DFT (r2SCAN) predicts that Ni2MnAl (Fm-3m) has a vibrational free energy (50 K) of 41 meV/atom, a vibrational free energy (100 K) of 39 meV/atom, a vibrational free energy (200 K) of 27 meV/atom, a vibrational free energy (298 K) of 4 meV/atom, a vibrational free energy (600 K) of -106 meV/atom and a vibrational free energy (1000 K) of -310 meV/atom.
DFT (r2SCAN) predicts that DyPdBi (F-43m) has a vibrational free energy (50 K) of 19 meV/atom, a vibrational free energy (100 K) of 12 meV/atom, a vibrational free energy (200 K) of -16 meV/atom, a vibrational free energy (298 K) of -55 meV/atom, a vibrational free energy (600 K) of -221 meV/atom and a vibrational free energy (1000 K) of -501 meV/atom.
r2SCAN+rVV10 predicts that Ba2HfMnSe5 (Cmc21, #36) has a vibrational free energy (50 K) of 22 meV/atom, a vibrational free energy (100 K) of 16 meV/atom, a vibrational free energy (200 K) of -10 meV/atom, a vibrational free energy (298 K) of -48 meV/atom, a vibrational free energy (600 K) of -206 meV/atom and a vibrational free energy (1000 K) of -477 meV/atom.
DFT (r2SCAN) gives yuanjiangite (AuSn) a vibrational free energy (50 K) of 14 meV/atom, a vibrational free energy (100 K) of 5 meV/atom, a vibrational free energy (200 K) of -29 meV/atom, a vibrational free energy (298 K) of -75 meV/atom, a vibrational free energy (600 K) of -260 meV/atom and a vibrational free energy (1000 K) of -566 meV/atom.
DFT (r2SCAN) predicts that lithium triniobate (P21/c, #14) has a vibrational free energy (50 K) of 70 meV/atom, a vibrational free energy (100 K) of 69 meV/atom, a vibrational free energy (200 K) of 61 meV/atom, a vibrational free energy (298 K) of 46 meV/atom, a vibrational free energy (600 K) of -35 meV/atom and a vibrational free energy (1000 K) of -198 meV/atom.
DFT (r2SCAN) gives C54 titanium disilicide a vibrational free energy (50 K) of 52 meV/atom, a vibrational free energy (100 K) of 51 meV/atom, a vibrational free energy (200 K) of 43 meV/atom, a vibrational free energy (298 K) of 26 meV/atom, a vibrational free energy (600 K) of -65 meV/atom and a vibrational free energy (1000 K) of -244 meV/atom.
DFT (r2SCAN) gives inverse perovskite Ca3OSn a vibrational free energy (50 K) of 35 meV/atom, a vibrational free energy (100 K) of 32 meV/atom, a vibrational free energy (200 K) of 16 meV/atom, a vibrational free energy (298 K) of -11 meV/atom, a vibrational free energy (600 K) of -136 meV/atom and a vibrational free energy (1000 K) of -360 meV/atom.
r2SCAN+U gives Mn3O8V (Cmc21, #36) a vibrational free energy (50 K) of 80 meV/atom, a vibrational free energy (100 K) of 79 meV/atom, a vibrational free energy (200 K) of 74 meV/atom, a vibrational free energy (298 K) of 63 meV/atom, a vibrational free energy (600 K) of -3 meV/atom and a vibrational free energy (1000 K) of -146 meV/atom.
DFT (r2SCAN) predicts that MgZnSi2As4 (I-4) has a vibrational free energy (50 K) of 41 meV/atom, a vibrational free energy (100 K) of 38 meV/atom, a vibrational free energy (200 K) of 22 meV/atom, a vibrational free energy (298 K) of -4 meV/atom, a vibrational free energy (600 K) of -123 meV/atom and a vibrational free energy (1000 K) of -339 meV/atom.
DFT (r2SCAN) gives N8Sc3Ti5 (R-3m, #166) a vibrational free energy (50 K) of 73 meV/atom, a vibrational free energy (100 K) of 73 meV/atom, a vibrational free energy (200 K) of 68 meV/atom, a vibrational free energy (298 K) of 56 meV/atom, a vibrational free energy (600 K) of -15 meV/atom and a vibrational free energy (1000 K) of -164 meV/atom.
r2SCAN+rVV10 gives Bi2O10Te2W (C2/c, #15) a vibrational free energy (50 K) of 61 meV/atom, a vibrational free energy (100 K) of 58 meV/atom, a vibrational free energy (200 K) of 46 meV/atom, a vibrational free energy (298 K) of 25 meV/atom, a vibrational free energy (600 K) of -75 meV/atom and a vibrational free energy (1000 K) of -264 meV/atom.
r2SCAN+rVV10 gives Sr2Bi (I4/mmm) a vibrational free energy (50 K) of 13 meV/atom, a vibrational free energy (100 K) of 4 meV/atom, a vibrational free energy (200 K) of -30 meV/atom, a vibrational free energy (298 K) of -76 meV/atom, a vibrational free energy (600 K) of -262 meV/atom and a vibrational free energy (1000 K) of -570 meV/atom.
r2SCAN+U predicts that La2CoHfO6 (P21/c) has a vibrational free energy (50 K) of 54 meV/atom, a vibrational free energy (100 K) of 52 meV/atom, a vibrational free energy (200 K) of 40 meV/atom, a vibrational free energy (298 K) of 20 meV/atom, a vibrational free energy (600 K) of -80 meV/atom and a vibrational free energy (1000 K) of -270 meV/atom.
DFT (r2SCAN) predicts that Sr4Ir6O19 (I23) has a vibrational free energy (50 K) of 64 meV/atom, a vibrational free energy (100 K) of 61 meV/atom, a vibrational free energy (200 K) of 51 meV/atom, a vibrational free energy (298 K) of 32 meV/atom, a vibrational free energy (600 K) of -60 meV/atom and a vibrational free energy (1000 K) of -238 meV/atom.
r2SCAN+rVV10 gives K2MnP2S6 (P21/c, #14) a vibrational free energy (50 K) of 42 meV/atom, a vibrational free energy (100 K) of 37 meV/atom, a vibrational free energy (200 K) of 18 meV/atom, a vibrational free energy (298 K) of -11 meV/atom, a vibrational free energy (600 K) of -139 meV/atom and a vibrational free energy (1000 K) of -367 meV/atom.
r2SCAN+U predicts that AgO8S2V (C2/m, #12) has a vibrational free energy (50 K) of 89 meV/atom, a vibrational free energy (100 K) of 87 meV/atom, a vibrational free energy (200 K) of 76 meV/atom, a vibrational free energy (298 K) of 59 meV/atom, a vibrational free energy (600 K) of -25 meV/atom and a vibrational free energy (1000 K) of -187 meV/atom.
r2SCAN+rVV10 gives Ba3LaScS6 (R-3c) a vibrational free energy (50 K) of 31 meV/atom, a vibrational free energy (100 K) of 27 meV/atom, a vibrational free energy (200 K) of 7 meV/atom, a vibrational free energy (298 K) of -24 meV/atom, a vibrational free energy (600 K) of -160 meV/atom and a vibrational free energy (1000 K) of -400 meV/atom.
DFT (r2SCAN) gives Ba6Lu2O18W3 (R-3m, #166) a vibrational free energy (50 K) of 56 meV/atom, a vibrational free energy (100 K) of 53 meV/atom, a vibrational free energy (200 K) of 39 meV/atom, a vibrational free energy (298 K) of 17 meV/atom, a vibrational free energy (600 K) of -88 meV/atom and a vibrational free energy (1000 K) of -285 meV/atom.
r2SCAN+rVV10 gives CrHgO6Pb2 (P-1, #2) a vibrational free energy (50 K) of 57 meV/atom, a vibrational free energy (100 K) of 52 meV/atom, a vibrational free energy (200 K) of 34 meV/atom, a vibrational free energy (298 K) of 8 meV/atom, a vibrational free energy (600 K) of -110 meV/atom and a vibrational free energy (1000 K) of -323 meV/atom.
DFT (r2SCAN) gives Ni2Si2Zr (I4/mmm, #139) a vibrational free energy (50 K) of 47 meV/atom, a vibrational free energy (100 K) of 45 meV/atom, a vibrational free energy (200 K) of 34 meV/atom, a vibrational free energy (298 K) of 13 meV/atom, a vibrational free energy (600 K) of -92 meV/atom and a vibrational free energy (1000 K) of -288 meV/atom.
DFT (r2SCAN) gives Heusler Ru2TiSn (Fm-3m) a vibrational free energy (50 K) of 36 meV/atom, a vibrational free energy (100 K) of 34 meV/atom, a vibrational free energy (200 K) of 20 meV/atom, a vibrational free energy (298 K) of -5 meV/atom, a vibrational free energy (600 K) of -124 meV/atom and a vibrational free energy (1000 K) of -340 meV/atom.
DFT (r2SCAN) predicts that AgLa3S7Sn (P63, #173) has a vibrational free energy (50 K) of 32 meV/atom, a vibrational free energy (100 K) of 28 meV/atom, a vibrational free energy (200 K) of 9 meV/atom, a vibrational free energy (298 K) of -21 meV/atom, a vibrational free energy (600 K) of -156 meV/atom and a vibrational free energy (1000 K) of -393 meV/atom.
DFT (r2SCAN) gives CmCl3 (P63/m, #176) a vibrational free energy (50 K) of 28 meV/atom, a vibrational free energy (100 K) of 24 meV/atom, a vibrational free energy (200 K) of 3 meV/atom, a vibrational free energy (298 K) of -29 meV/atom, a vibrational free energy (600 K) of -170 meV/atom and a vibrational free energy (1000 K) of -417 meV/atom.
r2SCAN+U predicts that BiCoO6Ru (P312, #149) has a vibrational free energy (50 K) of 67 meV/atom, a vibrational free energy (100 K) of 65 meV/atom, a vibrational free energy (200 K) of 56 meV/atom, a vibrational free energy (298 K) of 40 meV/atom, a vibrational free energy (600 K) of -45 meV/atom and a vibrational free energy (1000 K) of -214 meV/atom.